We ran r2SCAN meta-GGA on the (310) surface of N5 Ta4 (space group I4/m, No. 87) and found that its specific surface energy is 1.57 J/m^2.

We ran r2SCAN+U+rVV10 on the (110) surface of Cs1 Mo1 O7 Re1 (space group Cmc2$_1$, No. 36) and found that its specific surface energy is 0.36 J/m^2.

We ran r2SCAN meta-GGA on the (111) surface of B3 Co10 Ge1 (space group Fm$\bar{3}$m, No. 225) and found that its specific surface energy is 2.17 J/m^2.

We ran r2SCAN+U on the (2$\bar{1}$0) surface of Ni4 O24 Ta7 V1 (space group P1, No. 1) (remark: may be polar) and found that its specific surface energy is 1.16 J/m^2.

We ran r2SCAN meta-GGA on the (100) surface of Ir1 Os1 Sb2 Zr2 (space group P$\bar{4}$m2, No. 115) and found that its specific surface energy is 1.63 J/m^2.

When the (113) surface of ordered Ta$_{1.5}$Nb$_{0.5}$Si (space group Fmm2, No. 42) is calculated with r2SCAN meta-GGA, the specific surface energy is 2.69 J/m^2.

We ran r2SCAN meta-GGA on the (110) surface of Ag1 Cu1 O6 Ta2 (space group C2/m, No. 12) and found that its specific surface energy is 0.66 J/m^2.

We ran r2SCAN meta-GGA on the (110) surface of Mg12 Se16 Tl1 Zn3 (space group I$\bar{4}$3m, No. 217) and found that its specific surface energy is 0.54 J/m^2.

We ran r2SCAN+rVV10 on the (0001) surface of In1 Sc1 Se3 (space group R3m, No. 160) and found that its specific surface energy is 0.16 J/m^2.

When the (12$\bar{3}$2) surface of Bi1 K3 Na9 Nb3 O16 (space group R3m, No. 160) is calculated with r2SCAN meta-GGA (remark: may be polar), the specific surface energy is 0.59 J/m^2.

We ran r2SCAN+rVV10 on the (010) surface of ReN2H (space group Pmn21) and found that its specific surface energy is 0.55 J/m^2.

When the (11$\bar{2}$0) surface of ordered In$_{0.5}$Ga$_{0.5}$Te (space group R3m, No. 160) is calculated with r2SCAN+rVV10, the specific surface energy is 0.27 J/m^2.

We ran r2SCAN+rVV10 on the (101) surface of Cd5 Te8 Tl2 (space group I$\bar{4}$m2, No. 119) (remark: may be polar) and found that its specific surface energy is 0.42 J/m^2.

When the (0001) surface of Pt2 Zn1 (space group P$\bar{3}$m1, No. 164) is calculated with r2SCAN meta-GGA, the specific surface energy is 0.99 J/m^2.

We ran r2SCAN meta-GGA on the (112) surface of Ni1 Pd2 Si3 (space group Pnma, No. 62) (ISPIN = 1) and found that its specific surface energy is 1.46 J/m^2.

We ran r2SCAN meta-GGA on the (10-11) surface of NaCaPt6Au2B2 (space group P6/mmm) and found that its specific surface energy is 1.39 J/m^2.

We ran r2SCAN meta-GGA on the (11-22) surface of Zr11NbSn6 (space group P-31m) and found that its specific surface energy is 1.50 J/m^2.

We ran r2SCAN meta-GGA on the (10$\bar{1}$) surface of Ca2 O3 Sr1 (space group C2/m, No. 12) and found that its specific surface energy is 0.70 J/m^2.

When the (01$\bar{1}$8) surface of Al2 Ni6 Zr3 (space group R$\bar{3}$m, No. 166) (ISPIN = 1) is calculated with r2SCAN meta-GGA, the specific surface energy is 1.96 J/m^2.

When the (013) surface of Ag1 Cs2 Te4 V1 (space group Fddd, No. 70) is calculated with r2SCAN+rVV10, the specific surface energy is 0.24 J/m^2.

We ran r2SCAN meta-GGA on the (21-30) surface of MoO3 (space group P-62m) (remark: may be polar) and found that its specific surface energy is 0.48 J/m^2.

We ran r2SCAN+rVV10 on the (102) surface of ordered Hg$_{0.5}$Cd$_{0.5}$Te (space group I$\bar{4}$2d, No. 122) and found that its specific surface energy is 0.31 J/m^2.

We ran r2SCAN meta-GGA on the (001) surface of CuAu-ordered InAlAs2 (space group P-4m2) and found that its specific surface energy is 0.90 J/m^2.

When the (3$\bar{2}$$\bar{1}$2) surface of Cr2 S7 Ta2 (space group P3, No. 143) is calculated with r2SCAN meta-GGA, the specific surface energy is 0.56 J/m^2.

We ran r2SCAN meta-GGA on the (010) surface of Fe2 Pd7 (space group C2/m, No. 12) and found that its specific surface energy is 1.78 J/m^2.

When the (100) surface of ordered Ba$_{0.25}$Ca$_{0.75}$O$_2$ (space group P2/c, No. 13) is calculated with r2SCAN meta-GGA, the specific surface energy is 0.38 J/m^2.

We ran r2SCAN meta-GGA on the (11$\bar{2}$0) surface of ReB2-type tungsten diboride (space group P6$_3$/mmc, No. 194) and found that its specific surface energy is 3.63 J/m^2.

We ran r2SCAN meta-GGA on the (110) surface of Ba2 Cu2 La1 O9 Ta1 (space group P4/mmm, No. 123) and found that its specific surface energy is 1.21 J/m^2.

We ran r2SCAN+D4 on the (0001) surface of PtBiSb (space group P3m1) and found that its specific surface energy is 0.41 J/m^2.

We ran r2SCAN+rVV10 on the (11$\bar{2}$0) surface of ordered Ga$_{0.5}$Al$_{0.5}$Sb (space group R3m, No. 160) and found that its specific surface energy is 0.73 J/m^2.

When the (111) surface of Li4Cu2SbP (space group Pmn21) is calculated with r2SCAN meta-GGA (remark: perhaps lowered by a distortion), the specific surface energy is 0.50 J/m^2.

We ran r2SCAN meta-GGA on the (0001) surface of Zr3NS4 (space group R-3m) and found that its specific surface energy is 0.04 J/m^2.